DFT results

r2SCAN run on BaPd3In (Imma, #74) finished: Pd–In nearest-neighbor distance = 2.66 Å, nearest-neighbour spacing d(Pd–Pd) = 2.71 Å, Ba–Pd nearest-neighbor distance = 3.37 Å
r2SCAN+rVV10 run on PdIr3Se8 (C2/m, #12) finished: mean Bader basin volume V_Bader of Pd = 15.8 Å³, mean Bader basin volume V_Bader of Ir = 17.3 Å³, mean Bader basin volume V_Bader of Se = 21.4 Å³
r2SCAN+SOC run on Sr2LaGaO5 (Fmmm, #69) finished: valence-band spin splitting = 0.00 meV, α (VB spin splitting) = 0.00 eV Å, conduction band spin-splitting energy = 0.00 meV, coefficient α of the linear-in-k spin splitting in the conduction band = 0.00 eV Å
r2SCAN run on BaPd2Al (Pmmn, #59) finished: density of states at the Fermi level = 0.33 per eV per atom